DFT results

Crystal; System; Method; Remark; Harmonic frequency [1/cm]
hydroxylated (101) face of α-cristobalite SiO2 with 4.9 OH nm⁻² present as single silanols; band of the bend of OH bonded to Ru (one mode per cell) at the reacting site after the step O-Ru(C5H5)* + H2O → O-Ru(OH)* + CpH (earlier: RuCp2 binds at O-H and loses Cp as CpH), cell area 1.6 nm²; PBEsol; "such values missed their lab check in r2SCAN+rVV10; the product may have lower forms"; 853